We ran HSE06 on r2SCAN geometries on an O atom (bonded to 2 In and 1 Ga at 1.85 to 2.16 Å) in amorphous In-Ga oxide (In:Ga = 1:2) (defect-free, quenched sample 6) (remark: such values missed their lab check; a learned potential made the glass) and found that its quadrupole coupling C_Q of ¹⁷O is 5.40 MHz.
We ran LAK on r2SCAN geometries on an O atom (bonded to 2 In and 1 Ga; 3.55 Å from the defect) at an O vacancy (charge +2; the missing O was bonded to 2 In and 1 Ga; nearest metals Ga at 2.1 Å, In at 2.2 Å, In at 2.3 Å, In at 3.2 Å and Zn at 3.3 Å) in amorphous In-Ga-Zn oxide (In:Ga:Zn = 3:1:1) (remark: such values missed their lab check; a learned potential made the glass; includes a lasting rearrangement of the glass) and found that its quadrupole coupling C_Q of ¹⁷O is 5.85 MHz.
When an O atom (bonded to 3 Ga; 2.70 Å from the defect) at an O vacancy holding one H (charge -1; as H on metal; the missing O was bonded to 3 Ga; nearest metals Ga at 1.5 Å, Ga at 1.7 Å, Ga at 2.0 Å, Ga at 3.1 Å and Ga at 3.3 Å) in amorphous form of Ga2O3 is calculated with HSE06 on r2SCAN geometries (remark: such values missed their lab check; a learned potential made the glass; metals trap two of the electrons), the quadrupole coupling C_Q of ¹⁷O is 6.27 MHz.
We ran DFT (r2SCAN) on an O atom (bonded to 2 In and 1 Ga; 3.12 Å from the defect) at an O vacancy (charge +2; the missing O was bonded to 2 Ga and 2 Zn; nearest metals Ga at 2.0 Å, Zn at 2.4 Å, Ga at 2.8 Å, Zn at 2.9 Å and Zn at 3.3 Å) in amorphous indium gallium zinc oxide with an atomic ratio of In:Ga:Zn = 1:4:1 (remark: such values missed their lab check; a learned potential made the glass) and found that its quadrupole coupling C_Q of ¹⁷O is 5.73 MHz and its field-gradient asymmetry η is 0.61.
When an O atom (bonded to 4 In; 3.52 Å from the defect) at interstitial H (charge -1; as H on metal; nearest metals Zn at 1.8 Å, In at 1.9 Å, In at 2.9 Å, In at 3.3 Å and In at 3.4 Å) in amorphous In-Ga-Zn oxide (In:Ga:Zn = 10:1:1) is calculated with DFT (r2SCAN) (remark: such values missed their lab check; a learned potential made the glass; the structure isn't a minimum in HSE06; usually not the lowest form at this charge), the quadrupole coupling C_Q of ¹⁷O is -2.71 MHz and the field-gradient asymmetry η is 0.45.
We ran DFT (r2SCAN) on an O atom (of a hydroxyl; neighbours In at 2.21 Å (which has 6 O), In at 2.23 Å (5 O); H at 0.986 Å; 0.99 Å from the defect) at an O vacancy holding two H (charge +2; as one H on metal and a hydroxyl; the missing O was bonded to 4 In; nearest metals In at 1.9 Å, In at 2.0 Å, In at 2.4 Å, In at 2.6 Å and In at 3.3 Å) in amorphous In-Zn oxide (In:Zn = 2:1) (remark: such values missed their lab check; a learned potential made the glass; includes a lasting rearrangement of the glass) and found that its quadrupole coupling C_Q of ¹⁷O is 5.75 MHz and its field-gradient asymmetry η is 0.72.
We ran DFT (r2SCAN) on an O atom (bonded to 1 In, 1 Ga and 1 Zn; 3.39 Å from the defect) at an O vacancy holding one H (charge -1; as H on metal; the missing O was bonded to 3 In; nearest metals In at 1.7 Å, In at 1.8 Å, In at 2.2 Å, Zn at 3.1 Å and In at 3.2 Å) in amorphous form of InGaZnO4 (remark: such values missed their lab check; a learned potential made the glass; it may ionize in a larger cell; metals trap two of the electrons, and in HSE06 such forms are almost never as stable as charge +1) and found that its quadrupole coupling C_Q of ¹⁷O is 4.28 MHz and its field-gradient asymmetry η is 0.68.
We ran LAK on r2SCAN geometries on an O atom (neighbours Ga at 1.94 Å (which has 5 O), In at 2.07 Å (6 O), In at 2.16 Å (6 O); 3.02 Å from the defect) at interstitial H (charge -1; as H on metal; nearest metals In at 1.8 Å, Ga at 1.9 Å, In at 2.5 Å, Zn at 2.6 Å and In at 3.2 Å) in amorphous indium gallium zinc oxide with an atomic ratio of In:Ga:Zn = 2:3:1 (remark: such values missed their lab check; a learned potential made the glass; usually not the lowest form at this charge) and found that its quadrupole coupling C_Q of ¹⁷O is 2.54 MHz and its field-gradient asymmetry η is 0.47.
We ran HSE06 on r2SCAN geometries on an O atom (bonded to 2 In and 1 Ga at 1.85 to 2.11 Å) in amorphous indium gallium zinc oxide with an atomic ratio of In:Ga:Zn = 1:2:1 (pristine, quenched model 6) (remark: such values missed their lab check; a learned potential made the glass) and found that its quadrupole coupling C_Q of ¹⁷O is 3.79 MHz.
We ran HSE06 on r2SCAN geometries on an O atom (bonded to 3 Ga; 2.55 Å from the defect) at an O vacancy holding one H (charge -1; as H on metal; the missing O was bonded to 3 Ga; nearest metals Ga at 1.7 Å, Ga at 1.8 Å, Ga at 2.2 Å, In at 3.2 Å and Ga at 3.4 Å) in a-InGaO (In:Ga = 1:5) (remark: such values missed their lab check; a learned potential made the glass; metals trap two of the electrons, and in HSE06 such forms are almost never as stable as charge +1) and found that its quadrupole coupling C_Q of ¹⁷O is 6.85 MHz.
When an O atom (bonded to 1 Ga and 2 Zn; 2.67 Å from the defect) at an O vacancy holding one H (charge -1; as H on metal; the missing O was bonded to 1 Ga and 2 Zn; nearest metals Zn at 1.5 Å, Zn at 2.1 Å, Ga at 2.7 Å, Ga at 2.9 Å and Ga at 3.4 Å) in a-GaZnO (Ga:Zn = 1:1) is calculated with HSE06 on r2SCAN geometries (remark: such values missed their lab check; a learned potential made the glass; metals trap two of the electrons), the quadrupole coupling C_Q of ¹⁷O is 5.11 MHz.
When an O atom (bonded to 2 In and 2 Zn at 1.96 to 2.15 Å) in amorphous indium gallium zinc oxide with an atomic ratio of In:Ga:Zn = 2:1:2 (pristine, quenched model 7) is calculated with HSE06 on r2SCAN geometries (remark: such values missed their lab check; a learned potential made the glass), the quadrupole coupling C_Q of ¹⁷O is -1.78 MHz.
When an O atom (bonded to 1 In, 1 Ga and 1 Zn; to 1 In, 2 Ga and 1 Zn without the defect; 1.59 Å from the defect) at an O vacancy (charge +2; the missing O was bonded to 1 In, 2 Ga and 1 Zn; nearest metals In at 2.1 Å, Zn at 2.3 Å, Ga at 2.4 Å, Ga at 2.4 Å and In at 2.8 Å) in amorphous indium gallium zinc oxide with an atomic ratio of In:Ga:Zn = 1:3:2 is calculated with LAK on r2SCAN geometries (remark: such values missed their lab check; a learned potential made the glass), the quadrupole coupling C_Q of ¹⁷O is 4.18 MHz.
We ran HSE06 on r2SCAN geometries on an O atom (bonded to 1 In, 1 Ga and 1 Zn; 3.93 Å from the defect) at interstitial H (charge +1; as a hydroxyl; nearest metals Zn at 2.3 Å, Ga at 2.6 Å, Ga at 2.7 Å, In at 2.9 Å and Zn at 2.9 Å) in amorphous indium gallium zinc oxide with an atomic ratio of In:Ga:Zn = 1:1:4 (remark: such values missed their lab check; a learned potential made the glass) and found that its quadrupole coupling C_Q of ¹⁷O is 5.15 MHz.
We ran DFT (r2SCAN) on an O atom (bonded to 3 In and 1 Ga at 1.87 to 2.43 Å) in amorphous In-Ga oxide (In:Ga = 2:1) (defect-free, quenched sample 8) (remark: such values missed their lab check; a learned potential made the glass) and found that its quadrupole coupling C_Q of ¹⁷O is -2.99 MHz and its field-gradient asymmetry η is 0.36.
We ran HSE06 on r2SCAN geometries on an O atom (bonded to 3 In; 3.87 Å from the defect) at an O vacancy holding two H (charge 0; as two H on metals; the missing O was bonded to 2 In and 1 Zn; nearest metals Zn at 1.9 Å, In at 2.2 Å, In at 2.4 Å, Zn at 3.2 Å and In at 3.4 Å) in a-InZnO (In:Zn = 5:1) (remark: such values missed their lab check; a learned potential made the glass; the structure isn't a minimum in HSE06) and found that its quadrupole coupling C_Q of ¹⁷O is 3.19 MHz.